Calculated properties

trigonal Mg$_{5}$ZnO$_{6}$ in P-3m1 by r2SCAN meta-GGA -> volume 9.4 Å³/atom
monoclinic La$_{3}$P$_{2}$Se in C2/m by r2SCAN meta-GGA -> density of states within about 0.4 eV of the Fermi level 0.299 states/eV per atom, highest zone-centre vibration of the computed cell 273.3 cm⁻¹
tetragonal Nb$_{2}$CoAl$_{8}$ in P4/mmm by HISS+SOC -> density of states within about 0.4 eV of the Fermi level 0.369 states/eV per atom
orthorhombic Ta$_{3}$Nb in Cmcm by optB86b-vdW -> calculated band gap 0.00 eV
tetragonal Ti$_{2}$ZnSn in I4/mmm by HSE12 -> calculated band gap 0.00 eV
Cd3Zn2SeTe4 in I-4m2 by DFT-LDA -> hole mass (harmonic mean over directions) 0.158 m_e, shear modulus (Hill average) 16.48 GPa, Young's modulus (Hill average) 45.12 GPa, elastic constant C11 85.14 GPa, elastic constant C12 36.80 GPa
monoclinic Fr$_{2}$Ga$_{2}$Bi$_{2}$O in C2/m by HSE06 hybrid DFT (remark: without LO-TO splitting) -> top optical phonon 632 cm-1
Ta2Cr3Mn in R-3m by DFT (PBEsol) -> elastic constant C33 405.0 GPa, elastic constant C44 71.64 GPa, Poisson's ratio (Hill average) 0.366, longitudinal speed of sound in a polycrystal 5.555 km/s, transverse speed of sound in a polycrystal 2.553 km/s, elastic Debye temperature 362.0 K